Computed values

Formula; Symmetry; Theory; Cell volume per atom [Å³ per atom]
Ni2HfSc; Cmmm; DFT (r2SCAN); 15.7
Al3InP2Sb2; Cm; DFT (PBEsol); 25.6